We ran PET-OMat-S (machine-learned potential) on orthorhombic Ag3 Cu3 Pt1 in Cmcm, orthorhombic (+1% isotropic strain within the (100) plane) and found that its volume is 15.0 Å³/atom.

We ran PET-OMat-S (machine-learned potential) on Ni6PtGe4 in P3m1 and found that its volume is 13.4 Å³/atom.